Calculated properties

DFT (r2SCAN) gives an O atom (bonded to 1 Ga and 2 Zn; 3.52 Å from the defect) at interstitial H (charge +1; as a hydroxyl; nearest metals Zn at 2.5 Å, Zn at 2.5 Å, Zn at 2.5 Å, Zn at 2.6 Å and Zn at 2.8 Å) in a-In–Ga–Zn–O with cation ratio In:Ga:Zn = 5:1:6 (remark: not checked against measurements; a learned potential made the glass; includes a lasting rearrangement of the glass; without the cell's charged background, about 0.2 eV higher per unit of positive charge; with the core hole its sign may differ) an initial-state contribution to the O 1s binding energy shift from the average over O atoms in the defect-free film of -0.01 eV and an O 1s BE shift (initial state only, same atom, defective minus pristine) of -0.01 eV.

LAK on r2SCAN geometries predicts that an O atom (neighbours Ga at 1.85 Å (which has 4 O), Zn at 1.91 Å (4 O), In at 2.23 Å (5 O), In at 2.24 Å (6 O); 3.13 Å from the defect) at an O vacancy (charge +2; the missing O was bonded to 1 In and 2 Ga; nearest metals Ga at 1.7 Å, Ga at 2.2 Å, In at 2.3 Å, Zn at 3.1 Å and In at 3.3 Å) in amorphous In-Ga-Zn oxide (In:Ga:Zn = 2:1:1) (remark: such values missed their lab check; a learned potential made the glass; includes a lasting rearrangement of the glass; the sign means little, as η is near 1) has a NQCC C_Q for ¹⁷O of 0.90 MHz and an electric field gradient asymmetry parameter of 0.99.

ωB97M-V/C-PCM//B3LYP-D4 predicts that the wet-etch step cleaving the Si-H bond of SiH2(CH3)-H (cluster model of H-rich SiC or SiCO) with OH⁻ in water (1 M etchant, 3 more waters treated explicitly, associative channel) (remark: this method missed its lab check; the change with temperature is unreliable) has a log10 of the Eyring rate constant per bond (s⁻¹) at 80 °C and 1 M etchant of 2.5.

HSE06-D3(BJ)//r2SCAN+rVV10 with a CCSD(T) cluster correction predicts that the reaction SiH3(g) + Cl* → SiH3Cl(g) (abstraction by a radical) at a surface Sn atom next to Ge on Ge(001)-(2×1)-Cl surface (2.56 nm² surface cell) (remark: not checked against measurements) has an E_rxn (separated products vs. separated reactants) of -1.29 eV, an E_rxn with the gaseous product still adsorbed, relative to the separated reactants of -1.61 eV and an E_des of the gaseous product of 0.32 eV.